At the r²SCAN level, the (S_{Si}–Se_{Si}) defect complex in silicon (Si) (N↑ − N↓ equivalent to 0 μB at q = +2 and 1 μB at q = +1) (remark: this method missed its lab check) shows an E(2+/+) - E_VBM of 0.43 eV and an E_CBM - E(2+/+) of 0.34 eV.

At the LAK on r2SCAN geometries level, a Ga atom (bonded to 6 O; 3.92 Å from the defect) at an O vacancy (charge 0; the missing O was bonded to 3 Ga; nearest metals Ga at 1.4 Å, Ga at 1.8 Å, Ga at 2.2 Å, Ga at 3.4 Å and Ga at 3.4 Å) in a-In-Ga-O (cation ratio In:Ga = 1:5) (remark: such values missed their lab check; a learned potential made the glass) shows a NQCC C_Q for Ga-71 of 19.4 MHz.

According to rev-vdW-DF2, CH₂CH(CH₂)O* on Rh(100) has a net Bader charge of the adsorbate of -0.61 e, an adsorption-induced work function change at a coverage of one adsorbate per 1.16 nm² of -0.40 eV and a largest harmonic frequency of the adsorbed species of 2995 1/cm.

According to r²SCAN, diffusion of the pair of substitutional Cu and a vacancy on Si sites along the (011) twin boundary in MnP-type NiSi (remark: not checked against measurements) has a migration energy along [01-1] of 1.43 eV.

According to transition-state theory on RPBE with r2SCAN+rVV10's prefactor, an osmium adatom on gold (100) (remark: the same calculation in r2SCAN+rVV10 missed its lab check on barriers; the adatom is metastable, as it's lower once it enters or rearranges the surface; the prefactor is assumed, and may be tenfold off; only a scale, as the barrier is under 3 kT) has a surface exchange rate per path for the adatom at 25 °C of 9.9e+11 s⁻¹, a surface exchange rate per path for the adatom at 100 °C of 1.3e+12 s⁻¹, a surface exchange rate per path for the adatom at 250 °C of 1.8e+12 s⁻¹ and a surface exchange rate per path for the adatom at 400 °C of 2.1e+12 s⁻¹.

At the r2SCAN+rVV10 with HSE06 band edges level, Mgᵢ in stibnite antimony sulfide (remark: a lower state may be missing) shows a 0–0 transition energy for hole capture starting from charge state 0 of 0.98 eV and a structural relaxation energy after a defect of charge 0 captures a hole of 0.76 eV.

According to r2SCAN-D4/SMD//B3LYP-D4, the oxidative reaction of CH3C(O)OOH with the Si–H bond of SiH(SiH₃)F–H (a molecular model of silicon) in aqueous medium (microsolvated by 3 additional H2O, c(etchant) = 1 mol/L, oxidation in multiple steps) (remark: this method missed its lab check) has a G(reactant complex) − G(separated reactants) at 25 °C of 22.0 kJ mol⁻¹, a first transition-state free energy with respect to infinitely separated reactants (silicon–oxygen bond formation and hydrogen transfer, 25 °C) of 29.5 kJ mol⁻¹, a ΔG of the adduct intermediate with respect to the separate reactants at 25 °C of 29.5 kJ mol⁻¹, a ΔG(TS2) vs. separated reactants (O–H formation, Si–H and O–O scission, H transfer, 25 °C) of 39.1 kJ mol⁻¹ and a relative Gibbs energy of the post-reaction complex (25 °C, separated reactants as zero) of -416.5 kJ mol⁻¹.

At the DD-PBE0 on r2SCAN geometries level, an extra Rh atom in amorphous Al3O3N (mean over cells' lowest sites) (remark: not checked against measurements; a learned potential made the glass) shows an E(2+/+) - E_VBM of 2.29 eV, an E(+/0) - E_VBM of 3.58 eV and an E(0/-) - E_VBM of 4.07 eV.

At the PBEsol level, the band of the rock of CH3 bonded to Si (mixed with the antisymmetric Si-C stretch of CH3 bonded to Si; the 3rd highest in wavenumber of 3 such; 3 modes per cell) at the reacting site after the step SiMe3(NMe2) → SiMe3* + NMe2* on Ru(0001), with a quarter layer of O in hcp hollows (2×2) (1.0 nm² cell) (remark: not checked against measurements; the product may have lower forms) shows an infrared band strength per cell for out-of-plane polarisation of 0.1 km/mol.

According to binary-encounter-Bethe (BEB) theory on G0W0 levels//ωB97X-D3(BJ), gaseous TiHCl (name: chlorohydridotitanium) (remark: not checked against measurements) has a total ionisation cross section σ_ion for 10 eV electrons of 0.152 Å², a total ionisation cross section σ_ion for 12 eV electrons of 0.689 Å², a total ionisation cross section σ_ion for 15 eV electrons of 2.23 Å², a total ionisation cross section σ_ion for 20 eV electrons of 4.31 Å², a total ionisation cross section σ_ion for 30 eV electrons of 6.68 Å² and a total ionisation cross section σ_ion for 50 eV electrons of 8.26 Å².

According to r²SCAN, oxygen vacancy (V_O) close to the interface between amorphous HfO₂ and amorphous Al₂O₃ (layer: amorphous Al₂O₃, distance from interface 1: 3.0 Å, bonded atoms: 3 Al) (remark: one site in one model; not converged with the cell's size; a lower structure may be missing; the same calculation in HSE06 missed its lab check) has an effective correlation energy U_eff at charge state +1 of -0.64 eV.

At the PBEsol ΔSCF on r2SCAN+rVV10 geometries level, a Ni atom (bonded to 6 C, and to Si and Co of the surface) of intact adsorbed NiCp2 on adsorbate-free (111) surface of CoSi₂ with Si/Co/Si as its top three atomic layers (surface coverage 0.91 nm⁻²) (remark: its lab check passed, but had no case like this; partly dissociated, with a bond stretched by over 18%; its calibration, in a metal, may not carry over; less sure for a transition metal in a compound) shows a binding energy of the Ni 2p3/2 photoemission line (zero at the Fermi level, calibrated using one measured line) of 852.90 eV.

At the ωB97M-V//r2SCAN+rVV10 level, the ligand transfer F* + Ga(CH3)3 → CH3* + GaF(CH3)2, which hands CH3 to a top In atom (originally bonded to 6 F) on InF₃ (01-12) surface (lateral cell area of 1.17 nm²) (remark: r2SCAN+rVV10 missed its lab check on barriers; a higher saddle may lie on the way; a ligand has nearly transferred in the adsorbed state; the barrier may be largely the molecule's release from another site; the saddle may be that of another motion) shows a ΔE‡ relative to the adsorbed state of 0.78 eV.

At the r²SCAN level, the (B_{Al}–Hᵢ) defect complex in aluminum nitride (AlN) (N↑ − N↓ equivalent to 1 μB at q = 0 and 0 μB at q = -1, higher-lying local minimum at q = -1) (remark: one charge is never the lowest (negative U)) shows a configuration coordinate displacement ΔQ for the 0/-1 transition of 1.53 amu^½ Å and a max. atomic displacement, 0/-1 of 0.16 Å.

According to PBEsol on HSE06 geometries, the (Al_{Sn}–Sb_{Sn}) defect complex in rutile tin dioxide (P4₂/mnm) (charge +1, spin 1/2, about C1 symmetry, nucleus: Sn with 6 O at 2.06 to 2.11 Å, 3.67 Å from the atom with the most spin) has a Voronoi spin population of the atom of -0.001 electrons.

According to RPBE//rev-vdW-DF2, dissociation of adsorbed SiBrI into SiBr* and I* on Si-terminated Mo₅Si₃(110) has a forward barrier Ea,fwd, referenced to the adsorbed reactant of 0.33 eV.

According to PBEsol, the band of the bend of OH bonded to two Al (mixed with the Si-O stretch of O bonded to two Al and Si; the higher in wavenumber of 2 such; 7 modes per cell) at the reacting site before the step O-SiMe3* + ZnEt2 → O-ZnEt* + SiMe3Et (earlier: SiMe3(NMe2) binds at O-H and loses NMe2 as HNMe2) on hydroxylated α-Al₂O₃(0001) surface with 15.3 bridging OH groups per nm² (lateral cell size 1.4 nm²) (remark: not checked against measurements) has an infrared band strength per cell for out-of-plane polarisation of 260 km/mol.

According to r²SCAN, an O atom (bonded to 2 In and 1 Zn; to 4 In without the defect; 3.06 Å from the defect) at an O vacancy holding two H (charge 0; as two H on metals; the missing O was bonded to 4 In; nearest metals In at 1.7 Å, In at 2.4 Å, In at 2.4 Å, In at 2.8 Å and Zn at 3.7 Å) in a-In-Zn-O (cation ratio In:Zn = 2:1) (remark: such values missed their lab check; a learned potential made the glass; includes a lasting rearrangement of the glass) has a ¹⁷O QCC (C_Q) of 3.39 MHz and a quadrupolar asymmetry parameter ηQ of 0.55.

At the PBEsol ΔSCF on r2SCAN+rVV10 geometries level, a surface Ir atom (bonded to 9 Ir, and to Si of the adsorbate; 0.1 Å above the adsorbate-free surface's top heavy atom; one of 2 alike) beside intact adsorbed SiCl2 on bare Ir(111) slab (surface coverage 0.98 nm⁻²) (remark: its lab check passed, but had no case like this; at best metastable, as a reacted form is lower) shows a binding energy of the Ir 4f7/2 photoemission line (zero at the Fermi level, calibrated using one measured line) of 60.43 eV and an iridium 4f7/2 core-electron binding energy shift (ΔCEBE) from the same level in the substrate of -0.38 eV.

According to optB86b-vdW on r2SCAN geometries, Rh_{Al} in niobium trialuminide (NbAl₃) (I4/mmm) (most stable of the symmetry-inequivalent sites, chemical-potential limits from the pure elements or the onset of spontaneous vacancies, other compounds neglected) (remark: not checked against measurements) has a Rh impurity formation energy in the Nb-rich limit, referenced to bulk Rh of -0.53 eV and a Rh impurity formation energy in the Al-rich limit, referenced to bulk Rh of 0.03 eV.

According to r2SCAN on HSE06 geometries, the (N_{O}–Ti_{Mg}) defect complex in magnesium oxide (MgO) (charge 0, spin 1/2, about C4v symmetry, nucleus: O with 5 Mg at 2.12 to 2.14 Å and 1 Ti at 2.20 Å, 2.2 Å from the atom with the most spin) (remark: in a test radical the isotropic part was over 25% off the all-electron value) has an a_iso(¹⁷O) of 0.03 MHz and an A_dip(¹⁷O) (A∥ = A_iso + 2A_dip) of -0.41 MHz.

At the HSE06 on r2SCAN geometries level, C-site O at the Si core of the vacancy-type Frank partial dislocation in silicon carbide (SiC) (P6₃mc) (4H, 1/4[0001] Burgers vector, ⟨11-20⟩ line, (0001) fault, lowest core configuration found, one defect per 12.3 Å of dislocation line) (remark: not checked against measurements) shows a stable q (core site, EF − EV = Eg/2) of 0.00 e, a thermodynamically stable defect charge state in bulk, midgap Fermi level of 2 e, a charge transition level ε(+2/+1) at the dislocation core, relative to the bulk VBM of 1.00 eV, a charge transition level ε(+1/0) at the dislocation core, relative to the bulk VBM of 1.43 eV, a Fermi level above the bulk VBM at which the defect in the bulk changes between charge states +2 and +1 of 2.12 eV and a Fermi level above the bulk VBM at which the defect in the bulk changes between charge states +1 and 0 of 2.33 eV.

At the harmonic transition-state theory on RPBE//rev-vdW-DF2 level, the reaction Si3H8* → SiH3SiH2* + SiH3* on Ni-terminated δ-Ni2Si(100) (axes b < a < c) precovered with 2.9 CH2CHCH2 per nm² (simulation cell of 1.05 nm² in the surface plane) (remark: the layer rearranges into a higher form than its reference, and a lower one may exist; an adsorbate has partly split; it may split as it lands) shows a log10 k_fwd (s⁻¹) at 200 °C of 5.7, a log10 k_fwd (s⁻¹) at 300 °C of 7.0 and a log10 k_fwd (s⁻¹) at 400 °C of 7.9.

At the HSE06 level, interstitial C in monoclinic ZrO2 (P21/c) (net spin 1 μB at charge +3 and 0 μB at charge +2, in a metastable form at charge +3) (remark: one charge is never the lowest (negative U)) shows an E(3+/2+) - E_VBM of 1.00 eV and an E_CBM - E(3+/2+) of 4.29 eV.